Relaxed structures from a DFT study of these cases:
- a 2-atom Pt cluster on bare TiC(100)
- a single Pt adatom on bare TiC(100)
- a 3-atom Pt cluster on bare TiC(100)
- a 4-atom Pt cluster on bare TiC(100)
- a 5-atom Pt cluster on bare TiC(100)
- a 6-atom Pt cluster on bare TiC(100)

They can include metastable forms and reference structures, such as a clean host or a free molecule. Learned potentials proposed many of the starting structures, and made any amorphous part.

A slab (C52Pt2Ti52, net moment 0.4 μB), relaxed in PBEsol with the first 52 atoms held:
106
Lattice="11.0156 0 0 0 11.0156 0 0 0 25" pbc="T T F"
C 0 0 2
Ti 2.118 0.424 2
C 4.237 0.847 2
Ti 6.355 1.271 2
C 8.474 1.695 2
Ti 10.592 2.118 2
C 1.695 2.542 2
Ti 3.813 2.966 2
C 5.932 3.389 2
Ti 8.05 3.813 2
C 10.168 4.237 2
Ti 1.271 4.66 2
C 3.389 5.084 2
Ti 5.508 5.508 2
C 7.626 5.932 2
Ti 9.745 6.355 2
C 0.847 6.779 2
Ti 2.966 7.202 2
C 5.084 7.626 2
Ti 7.202 8.05 2
C 9.321 8.474 2
Ti 0.424 8.897 2
C 2.542 9.321 2
Ti 4.66 9.745 2
C 6.779 10.168 2
Ti 8.897 10.592 2
Ti 0 0 4.16
C 2.118 0.424 4.16
Ti 4.237 0.847 4.16
C 6.355 1.271 4.16
Ti 8.474 1.695 4.16
C 10.592 2.118 4.16
Ti 1.695 2.542 4.16
C 3.813 2.966 4.16
Ti 5.932 3.389 4.16
C 8.05 3.813 4.16
Ti 10.168 4.237 4.16
C 1.271 4.66 4.16
Ti 3.389 5.084 4.16
C 5.508 5.508 4.16
Ti 7.626 5.932 4.16
C 9.745 6.355 4.16
Ti 0.847 6.779 4.16
C 2.966 7.202 4.16
Ti 5.084 7.626 4.16
C 7.202 8.05 4.16
Ti 9.321 8.474 4.16
C 0.424 8.897 4.16
Ti 2.542 9.321 4.16
C 4.66 9.745 4.16
Ti 6.779 10.168 4.16
C 8.897 10.592 4.16
C 0.002 0 6.293
Ti 2.121 0.424 6.276
C 4.23 0.845 6.299
Ti 6.355 1.271 6.29
C 8.48 1.697 6.299
Ti 10.59 2.118 6.276
C 1.692 2.542 6.293
Ti 3.813 2.965 6.282
C 5.93 3.396 6.299
Ti 8.049 3.814 6.282
C 10.168 4.238 6.291
Ti 1.269 4.661 6.272
C 3.388 5.085 6.291
Ti 5.508 5.506 6.276
C 7.626 5.934 6.293
Ti 9.745 6.357 6.272
C 0.847 6.779 6.29
Ti 2.965 7.2 6.272
C 5.084 7.624 6.293
Ti 7.202 8.052 6.276
C 9.322 8.473 6.291
Ti 0.426 8.896 6.272
C 2.542 9.32 6.291
Ti 4.661 9.744 6.282
C 6.781 10.161 6.299
Ti 8.898 10.592 6.282
Ti 4.202 0.84 8.388
C 6.357 1.271 8.352
Ti 8.507 1.702 8.385
Ti 1.687 2.549 8.356
Ti 5.924 3.424 8.387
Ti 10.169 4.246 8.352
Ti 3.38 5.086 8.352
Ti 7.632 5.939 8.356
Ti 0.847 6.779 8.354
Ti 5.077 7.619 8.356
Ti 9.33 8.472 8.352
Ti 2.54 9.312 8.352
Ti 6.786 10.134 8.386
Ti 0.007 11.009 8.356
C 2.117 0.422 8.459
C 10.591 2.12 8.458
C 3.789 2.98 8.454
C 8.063 3.836 8.454
C 1.268 4.665 8.458
C 5.506 5.508 8.459
C 9.748 6.357 8.458
C 2.961 7.201 8.458
C 7.204 8.05 8.458
C 0.425 8.893 8.458
C 4.646 9.721 8.453
C 8.919 10.579 8.453
Pt 6.341 1.269 10.265
Pt 6.32 1.262 12.61

A slab (C52Pt3Ti52), relaxed in r2SCAN+rVV10 with the first 52 atoms held:
107
Lattice="11.0156 0 0 0 11.0156 0 0 0 25" pbc="T T F"
C 0 0 2
Ti 2.118 0.424 2
C 4.237 0.847 2
Ti 6.355 1.271 2
C 8.474 1.695 2
Ti 10.592 2.118 2
C 1.695 2.542 2
Ti 3.813 2.966 2
C 5.932 3.389 2
Ti 8.05 3.813 2
C 10.168 4.237 2
Ti 1.271 4.66 2
C 3.389 5.084 2
Ti 5.508 5.508 2
C 7.626 5.932 2
Ti 9.745 6.355 2
C 0.847 6.779 2
Ti 2.966 7.202 2
C 5.084 7.626 2
Ti 7.202 8.05 2
C 9.321 8.474 2
Ti 0.424 8.897 2
C 2.542 9.321 2
Ti 4.66 9.745 2
C 6.779 10.168 2
Ti 8.897 10.592 2
Ti 0 0 4.16
C 2.118 0.424 4.16
Ti 4.237 0.847 4.16
C 6.355 1.271 4.16
Ti 8.474 1.695 4.16
C 10.592 2.118 4.16
Ti 1.695 2.542 4.16
C 3.813 2.966 4.16
Ti 5.932 3.389 4.16
C 8.05 3.813 4.16
Ti 10.168 4.237 4.16
C 1.271 4.66 4.16
Ti 3.389 5.084 4.16
C 5.508 5.508 4.16
Ti 7.626 5.932 4.16
C 9.745 6.355 4.16
Ti 0.847 6.779 4.16
C 2.966 7.202 4.16
Ti 5.084 7.626 4.16
C 7.202 8.05 4.16
Ti 9.321 8.474 4.16
C 0.424 8.897 4.16
Ti 2.542 9.321 4.16
C 4.66 9.745 4.16
Ti 6.779 10.168 4.16
C 8.897 10.592 4.16
Ti 2.115 0.425 6.288
C 4.23 0.851 6.326
Ti 6.355 1.271 6.339
C 8.48 1.691 6.326
Ti 10.595 2.117 6.288
C 1.691 2.543 6.312
Ti 3.807 2.971 6.29
C 5.924 3.393 6.327
Ti 8.049 3.811 6.333
C 10.172 4.239 6.321
Ti 1.268 4.663 6.285
C 3.383 5.087 6.313
Ti 5.504 5.512 6.29
C 7.627 5.936 6.324
Ti 9.748 6.354 6.289
C 0.847 6.779 6.312
Ti 2.962 7.203 6.289
C 5.083 7.621 6.324
Ti 7.206 8.046 6.29
C 9.327 8.471 6.313
Ti 0.427 8.894 6.285
C 2.538 9.318 6.321
Ti 4.662 9.747 6.333
C 6.787 10.164 6.327
Ti 8.903 10.587 6.29
C 0.004 11.014 6.312
Ti 4.159 0.88 8.426
Ti 8.551 1.662 8.426
Ti 1.682 2.551 8.388
Ti 5.867 3.443 8.429
Ti 10.208 4.257 8.402
Ti 3.364 5.094 8.389
Ti 7.637 5.971 8.403
Ti 0.847 6.779 8.391
Ti 5.074 7.587 8.403
Ti 9.346 8.464 8.389
Ti 2.503 9.301 8.402
Ti 6.843 10.115 8.429
Ti 0.013 11.007 8.388
C 2.105 0.431 8.49
C 6.355 1.271 8.459
C 10.606 2.111 8.49
C 3.786 2.98 8.485
C 8.082 3.86 8.451
C 1.266 4.663 8.494
C 5.488 5.515 8.491
C 9.758 6.369 8.506
C 2.952 7.189 8.506
C 7.222 8.042 8.491
C 0.429 8.894 8.494
C 4.628 9.698 8.452
C 8.925 10.578 8.485
Pt 7.803 3.458 10.334
Pt 4.907 10.1 10.334
Pt 6.355 1.271 10.394

A slab (C52Pt3Ti52), relaxed in r2SCAN+rVV10 with the first 52 atoms held:
107
Lattice="11.0156 0 0 0 11.0156 0 0 0 25" pbc="T T F"
C 0 0 2
Ti 2.118 0.424 2
C 4.237 0.847 2
Ti 6.355 1.271 2
C 8.474 1.695 2
Ti 10.592 2.118 2
C 1.695 2.542 2
Ti 3.813 2.966 2
C 5.932 3.389 2
Ti 8.05 3.813 2
C 10.168 4.237 2
Ti 1.271 4.66 2
C 3.389 5.084 2
Ti 5.508 5.508 2
C 7.626 5.932 2
Ti 9.745 6.355 2
C 0.847 6.779 2
Ti 2.966 7.202 2
C 5.084 7.626 2
Ti 7.202 8.05 2
C 9.321 8.474 2
Ti 0.424 8.897 2
C 2.542 9.321 2
Ti 4.66 9.745 2
C 6.779 10.168 2
Ti 8.897 10.592 2
Ti 0 0 4.16
C 2.118 0.424 4.16
Ti 4.237 0.847 4.16
C 6.355 1.271 4.16
Ti 8.474 1.695 4.16
C 10.592 2.118 4.16
Ti 1.695 2.542 4.16
C 3.813 2.966 4.16
Ti 5.932 3.389 4.16
C 8.05 3.813 4.16
Ti 10.168 4.237 4.16
C 1.271 4.66 4.16
Ti 3.389 5.084 4.16
C 5.508 5.508 4.16
Ti 7.626 5.932 4.16
C 9.745 6.355 4.16
Ti 0.847 6.779 4.16
C 2.966 7.202 4.16
Ti 5.084 7.626 4.16
C 7.202 8.05 4.16
Ti 9.321 8.474 4.16
C 0.424 8.897 4.16
Ti 2.542 9.321 4.16
C 4.66 9.745 4.16
Ti 6.779 10.168 4.16
C 8.897 10.592 4.16
C 0 0 6.318
Ti 2.12 0.423 6.302
C 4.225 0.854 6.322
Ti 6.356 1.271 6.335
C 8.482 1.699 6.321
Ti 10.586 2.118 6.296
C 1.691 2.543 6.315
Ti 3.812 2.963 6.303
C 5.931 3.401 6.324
Ti 8.05 3.817 6.299
C 10.168 4.238 6.312
Ti 1.268 4.659 6.291
C 3.388 5.083 6.316
Ti 5.508 5.508 6.299
C 7.627 5.933 6.316
Ti 9.747 6.356 6.291
C 0.847 6.777 6.312
Ti 2.966 7.199 6.298
C 5.085 7.615 6.324
Ti 7.203 8.053 6.303
C 9.324 8.473 6.315
Ti 0.43 8.897 6.296
C 2.534 9.317 6.321
Ti 4.659 9.745 6.335
C 6.791 10.162 6.322
Ti 8.896 10.592 6.302
Ti 0 0 8.398
C 6.386 1.324 8.388
Ti 8.504 1.716 8.43
Ti 1.677 2.551 8.395
Ti 5.936 3.425 8.428
Ti 10.168 4.247 8.394
Ti 3.375 5.077 8.398
Ti 7.641 5.938 8.398
Ti 0.847 6.768 8.394
Ti 5.08 7.591 8.428
Ti 9.339 8.465 8.395
Ti 2.511 9.3 8.43
C 4.63 9.691 8.388
C 2.099 0.438 8.489
Ti 4.184 0.881 8.451
C 10.59 2.125 8.491
C 3.788 2.975 8.486
C 8.07 3.839 8.493
C 1.266 4.662 8.492
C 5.508 5.508 8.5
C 9.75 6.354 8.492
C 2.946 7.177 8.493
C 7.227 8.041 8.486
C 0.425 8.89 8.491
Ti 6.832 10.134 8.451
C 8.917 10.578 8.489
Pt 6.28 1.145 10.309
Pt 4.734 9.871 10.309
Pt 5.505 0.001 12.367

A slab (C52Pt3Ti52), relaxed in RPBE with the first 52 atoms held:
107
Lattice="11.0156 0 0 0 11.0156 0 0 0 25" pbc="T T F"
C 0 0 2
Ti 2.118 0.424 2
C 4.237 0.847 2
Ti 6.355 1.271 2
C 8.474 1.695 2
Ti 10.592 2.118 2
C 1.695 2.542 2
Ti 3.813 2.966 2
C 5.932 3.389 2
Ti 8.05 3.813 2
C 10.168 4.237 2
Ti 1.271 4.66 2
C 3.389 5.084 2
Ti 5.508 5.508 2
C 7.626 5.932 2
Ti 9.745 6.355 2
C 0.847 6.779 2
Ti 2.966 7.202 2
C 5.084 7.626 2
Ti 7.202 8.05 2
C 9.321 8.474 2
Ti 0.424 8.897 2
C 2.542 9.321 2
Ti 4.66 9.745 2
C 6.779 10.168 2
Ti 8.897 10.592 2
Ti 0 0 4.16
C 2.118 0.424 4.16
Ti 4.237 0.847 4.16
C 6.355 1.271 4.16
Ti 8.474 1.695 4.16
C 10.592 2.118 4.16
Ti 1.695 2.542 4.16
C 3.813 2.966 4.16
Ti 5.932 3.389 4.16
C 8.05 3.813 4.16
Ti 10.168 4.237 4.16
C 1.271 4.66 4.16
Ti 3.389 5.084 4.16
C 5.508 5.508 4.16
Ti 7.626 5.932 4.16
C 9.745 6.355 4.16
Ti 0.847 6.779 4.16
C 2.966 7.202 4.16
Ti 5.084 7.626 4.16
C 7.202 8.05 4.16
Ti 9.321 8.474 4.16
C 0.424 8.897 4.16
Ti 2.542 9.321 4.16
C 4.66 9.745 4.16
Ti 6.779 10.168 4.16
C 8.897 10.592 4.16
Ti 2.115 0.425 6.313
Ti 10.595 2.117 6.313
C 1.692 2.543 6.338
Ti 3.808 2.971 6.317
C 10.171 4.239 6.35
Ti 1.268 4.664 6.31
C 3.384 5.087 6.339
Ti 5.504 5.511 6.316
Ti 9.748 6.354 6.313
C 0.847 6.779 6.338
Ti 2.962 7.204 6.313
Ti 7.206 8.046 6.316
C 9.326 8.471 6.339
Ti 0.426 8.894 6.31
C 2.539 9.319 6.35
Ti 8.903 10.587 6.317
C 0.003 11.014 6.338
C 4.232 0.85 6.359
Ti 6.355 1.271 6.366
C 8.478 1.692 6.359
C 5.926 3.392 6.36
Ti 8.048 3.81 6.361
C 7.627 5.935 6.352
C 5.083 7.623 6.352
Ti 4.662 9.748 6.361
C 6.785 10.166 6.36
Ti 1.683 2.551 8.437
Ti 3.365 5.094 8.439
Ti 0.847 6.779 8.442
Ti 9.345 8.464 8.439
Ti 0.012 11.007 8.437
Ti 4.161 0.88 8.484
C 6.355 1.271 8.544
Ti 8.55 1.662 8.484
Ti 5.869 3.442 8.486
C 8.079 3.853 8.536
Ti 10.21 4.255 8.454
Ti 7.636 5.971 8.454
Ti 5.074 7.587 8.455
Ti 2.5 9.303 8.454
C 4.631 9.704 8.535
Ti 6.841 10.116 8.486
C 2.103 0.431 8.56
C 10.607 2.111 8.56
C 3.784 2.982 8.553
C 1.267 4.664 8.566
C 5.488 5.517 8.56
C 9.758 6.367 8.577
C 2.953 7.19 8.577
C 7.222 8.041 8.56
C 0.427 8.893 8.566
C 8.926 10.576 8.553
Pt 6.355 1.272 10.503
Pt 7.825 3.493 10.453
Pt 4.885 10.066 10.452

A slab (C52Pt3Ti52), relaxed in PBEsol with the first 52 atoms held:
107
Lattice="11.0156 0 0 0 11.0156 0 0 0 25" pbc="T T F"
C 0 0 2
Ti 2.118 0.424 2
C 4.237 0.847 2
Ti 6.355 1.271 2
C 8.474 1.695 2
Ti 10.592 2.118 2
C 1.695 2.542 2
Ti 3.813 2.966 2
C 5.932 3.389 2
Ti 8.05 3.813 2
C 10.168 4.237 2
Ti 1.271 4.66 2
C 3.389 5.084 2
Ti 5.508 5.508 2
C 7.626 5.932 2
Ti 9.745 6.355 2
C 0.847 6.779 2
Ti 2.966 7.202 2
C 5.084 7.626 2
Ti 7.202 8.05 2
C 9.321 8.474 2
Ti 0.424 8.897 2
C 2.542 9.321 2
Ti 4.66 9.745 2
C 6.779 10.168 2
Ti 8.897 10.592 2
Ti 0 0 4.16
C 2.118 0.424 4.16
Ti 4.237 0.847 4.16
C 6.355 1.271 4.16
Ti 8.474 1.695 4.16
C 10.592 2.118 4.16
Ti 1.695 2.542 4.16
C 3.813 2.966 4.16
Ti 5.932 3.389 4.16
C 8.05 3.813 4.16
Ti 10.168 4.237 4.16
C 1.271 4.66 4.16
Ti 3.389 5.084 4.16
C 5.508 5.508 4.16
Ti 7.626 5.932 4.16
C 9.745 6.355 4.16
Ti 0.847 6.779 4.16
C 2.966 7.202 4.16
Ti 5.084 7.626 4.16
C 7.202 8.05 4.16
Ti 9.321 8.474 4.16
C 0.424 8.897 4.16
Ti 2.542 9.321 4.16
C 4.66 9.745 4.16
Ti 6.779 10.168 4.16
C 8.897 10.592 4.16
Ti 2.114 0.425 6.266
C 4.23 0.851 6.302
Ti 6.355 1.271 6.312
C 8.481 1.691 6.302
Ti 10.596 2.117 6.266
C 1.691 2.544 6.287
Ti 3.806 2.972 6.267
C 5.924 3.394 6.303
Ti 8.049 3.811 6.309
C 10.172 4.239 6.296
Ti 1.268 4.664 6.263
C 3.383 5.087 6.287
Ti 5.503 5.512 6.268
C 7.627 5.936 6.299
Ti 9.749 6.354 6.267
C 0.847 6.779 6.286
Ti 2.961 7.203 6.267
C 5.083 7.622 6.299
Ti 7.207 8.045 6.268
C 9.327 8.47 6.287
Ti 0.426 8.894 6.264
C 2.538 9.319 6.296
Ti 4.661 9.747 6.309
C 6.787 10.164 6.303
Ti 8.904 10.586 6.268
C 0.004 11.014 6.287
Ti 1.683 2.551 8.344
Ti 3.365 5.094 8.345
Ti 0.847 6.779 8.347
Ti 9.346 8.464 8.345
Ti 0.012 11.006 8.344
Ti 4.158 0.882 8.382
C 6.355 1.271 8.416
Ti 8.553 1.66 8.382
C 3.784 2.982 8.446
Ti 5.866 3.444 8.385
C 8.085 3.862 8.417
Ti 10.209 4.256 8.358
Ti 7.636 5.971 8.36
Ti 5.074 7.587 8.36
Ti 2.501 9.302 8.358
C 4.625 9.696 8.417
Ti 6.845 10.114 8.385
C 8.927 10.576 8.446
C 2.103 0.43 8.453
C 10.607 2.112 8.453
C 1.267 4.665 8.457
C 5.488 5.516 8.454
C 9.758 6.368 8.468
C 2.953 7.19 8.468
C 7.222 8.041 8.454
C 0.428 8.893 8.457
Pt 6.355 1.271 10.337
Pt 7.793 3.443 10.281
Pt 4.918 10.115 10.282

A slab (C52Pt3Ti52), relaxed in RPBE with the first 52 atoms held:
107
Lattice="11.0156 0 0 0 11.0156 0 0 0 25" pbc="T T F"
C 0 0 2
Ti 2.118 0.424 2
C 4.237 0.847 2
Ti 6.355 1.271 2
C 8.474 1.695 2
Ti 10.592 2.118 2
C 1.695 2.542 2
Ti 3.813 2.966 2
C 5.932 3.389 2
Ti 8.05 3.813 2
C 10.168 4.237 2
Ti 1.271 4.66 2
C 3.389 5.084 2
Ti 5.508 5.508 2
C 7.626 5.932 2
Ti 9.745 6.355 2
C 0.847 6.779 2
Ti 2.966 7.202 2
C 5.084 7.626 2
Ti 7.202 8.05 2
C 9.321 8.474 2
Ti 0.424 8.897 2
C 2.542 9.321 2
Ti 4.66 9.745 2
C 6.779 10.168 2
Ti 8.897 10.592 2
Ti 0 0 4.16
C 2.118 0.424 4.16
Ti 4.237 0.847 4.16
C 6.355 1.271 4.16
Ti 8.474 1.695 4.16
C 10.592 2.118 4.16
Ti 1.695 2.542 4.16
C 3.813 2.966 4.16
Ti 5.932 3.389 4.16
C 8.05 3.813 4.16
Ti 10.168 4.237 4.16
C 1.271 4.66 4.16
Ti 3.389 5.084 4.16
C 5.508 5.508 4.16
Ti 7.626 5.932 4.16
C 9.745 6.355 4.16
Ti 0.847 6.779 4.16
C 2.966 7.202 4.16
Ti 5.084 7.626 4.16
C 7.202 8.05 4.16
Ti 9.321 8.474 4.16
C 0.424 8.897 4.16
Ti 2.542 9.321 4.16
C 4.66 9.745 4.16
Ti 6.779 10.168 4.16
C 8.897 10.592 4.16
C 0 0 6.344
Ti 2.119 0.424 6.327
C 8.48 1.698 6.35
Ti 10.587 2.119 6.321
C 1.692 2.543 6.342
Ti 3.812 2.964 6.328
Ti 8.051 3.817 6.323
C 10.168 4.238 6.34
Ti 1.268 4.66 6.315
C 3.388 5.083 6.343
Ti 5.508 5.508 6.323
C 7.627 5.932 6.343
Ti 9.747 6.356 6.315
C 0.847 6.777 6.34
Ti 2.965 7.199 6.323
Ti 7.203 8.052 6.328
C 9.324 8.473 6.342
Ti 0.429 8.897 6.321
C 2.535 9.317 6.35
Ti 8.896 10.591 6.327
C 4.227 0.852 6.354
Ti 6.356 1.271 6.37
C 5.931 3.399 6.353
C 5.085 7.617 6.353
Ti 4.66 9.745 6.37
C 6.788 10.163 6.354
Ti 0 0 8.448
Ti 1.677 2.552 8.446
Ti 10.17 4.247 8.446
Ti 3.375 5.078 8.448
Ti 7.64 5.937 8.448
Ti 0.846 6.769 8.446
Ti 9.338 8.464 8.446
Ti 4.185 0.881 8.509
C 6.385 1.32 8.472
Ti 8.508 1.714 8.481
Ti 5.935 3.427 8.481
Ti 5.08 7.588 8.481
Ti 2.508 9.301 8.481
C 4.631 9.695 8.472
Ti 6.831 10.135 8.509
C 2.097 0.437 8.56
C 10.593 2.126 8.562
C 3.789 2.977 8.556
C 8.069 3.837 8.566
C 1.265 4.662 8.565
C 5.508 5.508 8.569
C 9.75 6.354 8.565
C 2.947 7.179 8.566
C 7.227 8.039 8.556
C 0.423 8.89 8.562
C 8.918 10.579 8.56
Pt 6.285 1.156 10.421
Pt 4.73 9.861 10.421
Pt 5.509 0 12.525

A slab (C52Pt3Ti52), relaxed in PBEsol with the first 52 atoms held:
107
Lattice="11.0156 0 0 0 11.0156 0 0 0 25" pbc="T T F"
C 0 0 2
Ti 2.118 0.424 2
C 4.237 0.847 2
Ti 6.355 1.271 2
C 8.474 1.695 2
Ti 10.592 2.118 2
C 1.695 2.542 2
Ti 3.813 2.966 2
C 5.932 3.389 2
Ti 8.05 3.813 2
C 10.168 4.237 2
Ti 1.271 4.66 2
C 3.389 5.084 2
Ti 5.508 5.508 2
C 7.626 5.932 2
Ti 9.745 6.355 2
C 0.847 6.779 2
Ti 2.966 7.202 2
C 5.084 7.626 2
Ti 7.202 8.05 2
C 9.321 8.474 2
Ti 0.424 8.897 2
C 2.542 9.321 2
Ti 4.66 9.745 2
C 6.779 10.168 2
Ti 8.897 10.592 2
Ti 0 0 4.16
C 2.118 0.424 4.16
Ti 4.237 0.847 4.16
C 6.355 1.271 4.16
Ti 8.474 1.695 4.16
C 10.592 2.118 4.16
Ti 1.695 2.542 4.16
C 3.813 2.966 4.16
Ti 5.932 3.389 4.16
C 8.05 3.813 4.16
Ti 10.168 4.237 4.16
C 1.271 4.66 4.16
Ti 3.389 5.084 4.16
C 5.508 5.508 4.16
Ti 7.626 5.932 4.16
C 9.745 6.355 4.16
Ti 0.847 6.779 4.16
C 2.966 7.202 4.16
Ti 5.084 7.626 4.16
C 7.202 8.05 4.16
Ti 9.321 8.474 4.16
C 0.424 8.897 4.16
Ti 2.542 9.321 4.16
C 4.66 9.745 4.16
Ti 6.779 10.168 4.16
C 8.897 10.592 4.16
C 0 0 6.292
Ti 2.119 0.424 6.278
C 4.226 0.853 6.298
Ti 6.357 1.272 6.307
C 8.482 1.699 6.297
Ti 10.587 2.119 6.273
C 1.691 2.543 6.29
Ti 3.812 2.964 6.278
C 5.931 3.4 6.299
Ti 8.051 3.818 6.275
C 10.168 4.238 6.287
Ti 1.268 4.66 6.269
C 3.388 5.083 6.29
Ti 5.508 5.508 6.275
C 7.628 5.933 6.29
Ti 9.747 6.356 6.269
C 0.847 6.777 6.287
Ti 2.965 7.198 6.275
C 5.085 7.615 6.299
Ti 7.204 8.052 6.278
C 9.324 8.473 6.29
Ti 0.429 8.897 6.273
C 2.534 9.317 6.297
Ti 4.659 9.744 6.307
C 6.79 10.162 6.298
Ti 8.897 10.591 6.278
Ti 10.17 4.246 8.35
Ti 0.846 6.769 8.35
Ti 0 0 8.354
Ti 4.185 0.881 8.405
C 6.387 1.325 8.355
Ti 8.506 1.714 8.383
Ti 1.677 2.551 8.351
Ti 5.935 3.426 8.382
Ti 3.376 5.078 8.353
Ti 7.639 5.938 8.353
Ti 5.08 7.59 8.382
C 7.227 8.039 8.45
Ti 9.338 8.464 8.351
Ti 2.51 9.301 8.383
C 4.629 9.691 8.355
Ti 6.831 10.134 8.406
C 2.097 0.437 8.453
C 10.592 2.126 8.454
C 3.789 2.977 8.45
C 8.069 3.837 8.459
C 1.265 4.662 8.456
C 5.508 5.508 8.46
C 9.75 6.354 8.456
C 2.947 7.179 8.459
C 0.424 8.89 8.454
C 8.918 10.579 8.453
Pt 6.271 1.134 10.265
Pt 4.743 9.883 10.265
Pt 5.5 0.005 12.327

A slab (C52Pt4Ti52), relaxed in r2SCAN+rVV10 with the first 52 atoms held:
108
Lattice="11.0156 0 0 0 11.0156 0 0 0 25" pbc="T T F"
C 0 0 2
Ti 2.118 0.424 2
C 4.237 0.847 2
Ti 6.355 1.271 2
C 8.474 1.695 2
Ti 10.592 2.118 2
C 1.695 2.542 2
Ti 3.813 2.966 2
C 5.932 3.389 2
Ti 8.05 3.813 2
C 10.168 4.237 2
Ti 1.271 4.66 2
C 3.389 5.084 2
Ti 5.508 5.508 2
C 7.626 5.932 2
Ti 9.745 6.355 2
C 0.847 6.779 2
Ti 2.966 7.202 2
C 5.084 7.626 2
Ti 7.202 8.05 2
C 9.321 8.474 2
Ti 0.424 8.897 2
C 2.542 9.321 2
Ti 4.66 9.745 2
C 6.779 10.168 2
Ti 8.897 10.592 2
Ti 0 0 4.16
C 2.118 0.424 4.16
Ti 4.237 0.847 4.16
C 6.355 1.271 4.16
Ti 8.474 1.695 4.16
C 10.592 2.118 4.16
Ti 1.695 2.542 4.16
C 3.813 2.966 4.16
Ti 5.932 3.389 4.16
C 8.05 3.813 4.16
Ti 10.168 4.237 4.16
C 1.271 4.66 4.16
Ti 3.389 5.084 4.16
C 5.508 5.508 4.16
Ti 7.626 5.932 4.16
C 9.745 6.355 4.16
Ti 0.847 6.779 4.16
C 2.966 7.202 4.16
Ti 5.084 7.626 4.16
C 7.202 8.05 4.16
Ti 9.321 8.474 4.16
C 0.424 8.897 4.16
Ti 2.542 9.321 4.16
C 4.66 9.745 4.16
Ti 6.779 10.168 4.16
C 8.897 10.592 4.16
C 11.01 0.002 6.321
Ti 2.118 0.422 6.333
C 4.247 0.841 6.322
Ti 6.361 1.267 6.284
C 8.474 1.695 6.309
Ti 10.586 2.123 6.284
C 1.685 2.548 6.322
Ti 3.814 2.967 6.333
C 5.937 3.387 6.321
Ti 8.049 3.813 6.285
C 10.163 4.24 6.31
Ti 1.263 4.665 6.285
C 3.384 5.088 6.324
Ti 5.505 5.499 6.327
C 7.628 5.932 6.322
Ti 9.741 6.358 6.287
C 0.843 6.78 6.324
Ti 2.966 7.202 6.291
C 5.088 7.625 6.324
Ti 7.206 8.047 6.287
C 9.319 8.473 6.322
Ti 0.426 8.906 6.327
C 2.547 9.317 6.324
Ti 4.668 9.739 6.285
C 6.784 10.165 6.31
Ti 8.899 10.592 6.285
Ti 10.947 0.035 8.425
C 2.127 0.438 8.437
Ti 4.308 0.805 8.415
Ti 8.474 1.695 8.382
Ti 1.623 2.584 8.415
C 3.804 2.951 8.437
Ti 6 3.354 8.425
Ti 10.146 4.243 8.386
Ti 3.333 5.128 8.424
Ti 7.662 5.941 8.4
Ti 0.828 6.752 8.399
Ti 5.104 7.653 8.399
Ti 9.285 8.464 8.401
Ti 2.599 9.277 8.424
Ti 6.801 10.162 8.386
C 6.38 1.26 8.481
C 10.567 2.129 8.481
C 8.058 3.804 8.487
C 1.246 4.676 8.483
C 5.541 5.546 8.487
C 9.732 6.345 8.503
C 2.966 7.202 8.485
C 7.215 8.06 8.503
C 0.39 8.858 8.488
C 4.686 9.729 8.483
C 8.889 10.601 8.487
Pt 5.181 5.026 10.347
Pt 0.753 9.382 10.347
Pt 2.233 0.588 10.364
Pt 3.701 2.804 10.364

A slab (C52Pt4Ti52), relaxed in r2SCAN+rVV10 with the first 52 atoms held:
108
Lattice="11.0156 0 0 0 11.0156 0 0 0 25" pbc="T T F"
C 0 0 2
Ti 2.118 0.424 2
C 4.237 0.847 2
Ti 6.355 1.271 2
C 8.474 1.695 2
Ti 10.592 2.118 2
C 1.695 2.542 2
Ti 3.813 2.966 2
C 5.932 3.389 2
Ti 8.05 3.813 2
C 10.168 4.237 2
Ti 1.271 4.66 2
C 3.389 5.084 2
Ti 5.508 5.508 2
C 7.626 5.932 2
Ti 9.745 6.355 2
C 0.847 6.779 2
Ti 2.966 7.202 2
C 5.084 7.626 2
Ti 7.202 8.05 2
C 9.321 8.474 2
Ti 0.424 8.897 2
C 2.542 9.321 2
Ti 4.66 9.745 2
C 6.779 10.168 2
Ti 8.897 10.592 2
Ti 0 0 4.16
C 2.118 0.424 4.16
Ti 4.237 0.847 4.16
C 6.355 1.271 4.16
Ti 8.474 1.695 4.16
C 10.592 2.118 4.16
Ti 1.695 2.542 4.16
C 3.813 2.966 4.16
Ti 5.932 3.389 4.16
C 8.05 3.813 4.16
Ti 10.168 4.237 4.16
C 1.271 4.66 4.16
Ti 3.389 5.084 4.16
C 5.508 5.508 4.16
Ti 7.626 5.932 4.16
C 9.745 6.355 4.16
Ti 0.847 6.779 4.16
C 2.966 7.202 4.16
Ti 5.084 7.626 4.16
C 7.202 8.05 4.16
Ti 9.321 8.474 4.16
C 0.424 8.897 4.16
Ti 2.542 9.321 4.16
C 4.66 9.745 4.16
Ti 6.779 10.168 4.16
C 8.897 10.592 4.16
C 0.007 0.009 6.317
Ti 2.113 0.427 6.292
C 4.234 0.849 6.311
Ti 6.352 1.267 6.298
C 8.472 1.702 6.327
Ti 10.593 2.123 6.302
C 1.696 2.543 6.311
Ti 3.812 2.964 6.288
C 5.93 3.385 6.314
Ti 8.049 3.81 6.302
C 10.171 4.231 6.324
Ti 1.274 4.664 6.296
C 3.39 5.082 6.312
Ti 5.509 5.504 6.297
C 7.62 5.915 6.323
Ti 9.748 6.349 6.335
C 0.859 6.775 6.318
Ti 2.969 7.201 6.295
C 5.073 7.622 6.318
Ti 7.2 8.049 6.334
C 9.331 8.476 6.307
Ti 0.425 8.899 6.301
C 2.546 9.323 6.311
Ti 4.657 9.746 6.296
C 6.767 10.178 6.321
Ti 8.899 10.598 6.335
Ti 0.038 0.025 8.434
Ti 4.22 0.854 8.393
Ti 8.471 1.719 8.428
Ti 1.704 2.552 8.392
Ti 5.916 3.373 8.394
Ti 10.19 4.216 8.428
Ti 3.395 5.069 8.395
Ti 7.588 5.876 8.445
C 9.775 6.315 8.415
Ti 0.893 6.775 8.43
Ti 5.047 7.617 8.424
C 7.138 8.032 8.377
Ti 9.372 8.484 8.414
Ti 2.542 9.329 8.389
Ti 6.722 10.202 8.444
C 8.903 10.642 8.415
C 2.121 0.432 8.489
C 6.333 1.275 8.492
C 10.612 2.138 8.495
C 3.811 2.963 8.49
C 8.038 3.798 8.499
C 1.297 4.647 8.494
C 5.494 5.478 8.487
C 2.968 7.196 8.494
C 0.467 8.909 8.452
C 4.64 9.765 8.488
Pt 9.731 6.683 10.333
Pt 7.324 8.071 10.295
Pt 9.013 10.278 10.332
Pt 9.084 8.424 12.12
